{"compound": "adsorbed 4-atom Pt cluster on hydroxylated monoclinic-phase HfO2(-111) carrying 2.3 terminal and 2.3 bridging OH per nm²", "system": "most stable configuration found, no reaction with the surface", "method": "rev-vdW-DF2", "remark": "the same calculation in r2SCAN+rVV10 missed its lab check; rests on an intact structure that is metastable against reacting with the surface", "energy to split into adsorbed clusters of 2 and 2 atoms [eV]": 3.11}
{"compound": "clean (111)-oriented Cu2O surface", "system": "surface Cu atom (bonded to O, and to Cl of the adsorbate; 0.5 Å below the adsorbate-free surface's top heavy atom) beside reacted AlMe2Cl (split into CH3AlCl (on Cu and O) and CH3O (with O from the slab, with no bond to the surface)), surface coverage 0.81 nm⁻²", "method": "HSE06 ΔSCF on r2SCAN+rVV10 geometries", "remark": "its lab check passed, but had no case like this; another termination may be more stable; the surface is metastable, as it has a lower form; other products may be lower; less sure for a transition metal in a compound", "core-level Cu 2p3/2 binding-energy shift (relative to the substrate's own line) [eV]": 0.60}
{"compound": "wurtzite aluminum nitride", "system": "Sc_{Al}-N_{i}, most stable configuration of each charge state", "method": "HSE", "remark": "not checked against measurements", "relaxation volume (charge -1, Fermi level at the valence band top) [Å³]": 16.7, "relaxation volume (charge -1, Fermi level at the conduction band bottom) [Å³]": 9.7, "slope of the formation energy with tensile biaxial strain in the (001) plane (charge -1, Fermi level at the valence band top) [meV/%]": -575, "slope of the formation energy with tensile strain under uniaxial stress along [100] (charge -1, Fermi level at the valence band top, minimum over orientations) [meV/%]": -206, "slope of the formation energy with tensile strain under uniaxial stress along [100] (charge -1, Fermi level at the valence band top, maximum over orientations) [meV/%]": -200}
{"compound": "formation of Ta(CH2)(CH3)2Cl2 and HCl from Ta(CH3)3Cl2 and a free Cl atom via gas-phase abstraction", "method": "ωB97M-V//ωB97X-D3(BJ)", "remark": "this method missed its lab check on transition metals' reaction enthalpies", "reaction enthalpy at 298 K [kJ/mol]": -24.3, "Gibbs energy of reaction at 100 °C and 1 bar [kJ/mol]": -38.8, "Gibbs energy of reaction at 200 °C and 1 bar [kJ/mol]": -42.9, "Gibbs energy of reaction at 300 °C and 1 bar [kJ/mol]": -47.0, "Gibbs energy of reaction at 400 °C and 1 bar [kJ/mol]": -51.2}
{"compound": "the reaction Mo(PhEt)2* → Mo(PhEt)* + PhEt* on Mo(321) precovered with 0.6 PhEt per nm²", "system": "1.67 nm² cell, PhEt: ethylbenzene", "method": "harmonic transition-state theory on r2SCAN+rVV10//rev-vdW-DF2", "remark": "the same calculation in rev-vdW-DF2 missed its lab check on clean surfaces' barriers; any barrier to entering the layer is left out; may be too fast, as any rise to the separated fragments isn't counted", "log10 of the reaction probability per collision from the gas (300 °C, if the layer doesn't block it)": 0.0}
{"compound": "Ru (ruthenium)", "space_group": "P63/mmc, No. 194", "system": "random distribution of Re on the Ru sublattice, N_defects/N_sites = 6.2/100", "method": "r2SCAN on PBEsol geometries", "density of states at the Fermi level [states/(eV atom)]": 0.78}
{"compound": "MoC (molybdenum monocarbide)", "space_group": "P-6m2, No. 187", "system": "vanadium diffusing by the vacancy mechanism, Mo sublattice, paired with V_Mo, rich limits at the elemental references or the onset of spontaneous vacancy formation, other compounds not considered", "method": "r²SCAN", "remark": "this method missed its lab check; diffusion in real samples may be far faster", "activation energy of diffusion with equilibrium vacancies (Mo-rich) [eV]": 8.72, "activation energy of diffusion with equilibrium vacancies (C-rich) [eV]": 8.29}
{"compound": "rhodium interstitial in amorphous GeO2", "system": "in charge state +2, EF = (E_VBM + E_CBM)/2, averaged over the most favourable site per cell", "method": "PBEsol on r2SCAN geometries", "remark": "not checked against measurements; a learned potential made the glass", "solution energy (against bulk Rh) [eV]": 2.73, "solution energy (against a free Rh atom) [eV]": -3.94}
{"compound": "Pd2Si", "space_group": "P-62m", "system": "Ca on Si's site, the lowest of the inequivalent sites, rich limits set by the pure elements or spontaneous vacancies, ignoring other compounds", "method": "optB86b-vdW on r2SCAN geometries", "remark": "not checked against measurements", "solution energy (Pd-rich, Ca from bulk Ca) [eV]": -1.19, "solution energy (Si-rich, Ca from bulk Ca) [eV]": 0.83}
{"compound": "Li-Hf co-doped h-BN-like GaN (8.33% Li, 16.7% Hf of cation sites), constrained to be planar", "system": "unstressed, disorder represented by a single Ga36Hf8Li4N48 quasirandom cell", "method": "GGA-PBEsol", "remark": "the same calculation in HSE06 missed its lab check", "theoretical band gap (counting any defect levels) [eV]": 1.00}
{"compound": "β-Si3N4(0001) with 6.0 NH2 and 6.0 NH per nm²", "system": "reaction N-H* + AlBr3 → N-AlBr2* + HBr (first ligand exchange), 1.50 nm² cell", "method": "HSE06-D3(BJ)//r2SCAN+rVV10 with a ωB97M-V cluster correction", "remark": "r2SCAN+rVV10 missed its lab check on barriers; a higher saddle may lie on the way; the saddle may be that of another motion", "activation barrier (from the adsorbed state) [eV]": 1.41, "transition-state energy (relative to the separated reactants) [eV]": -1.09, "reverse barrier (from an intermediate) [eV]": 0.36, "overall barrier (largest rise from any state to a later one, desorption included) [eV]": 1.74}
{"compound": "the gas-phase ligand exchange MoH(O)2Br + BH3 → MoH2(O)2 + BH2Br", "method": "PW6B95-D3(BJ)//ωB97X-D3(BJ)", "remark": "not checked against measurements", "reaction enthalpy at 298 K [kJ/mol]": 65.9}